Computed values

Crystal	System	Method	Remark	ΔE of the final state (reference: passivated site alone at q = 0 and free H2) [eV]
near-interface Ge dangling bond with three Ge back-bonds at HfO2/Ge(001)	0.7 Å into the Ge from interface 2, the lower (001) face of Ge against HfO2, total charge 0, reaction: Ge-H + H′2 → Ge-H′ + HH′	HISS	one path at one site in one model; an end point may not be fully relaxed; not checked against measurements	0.07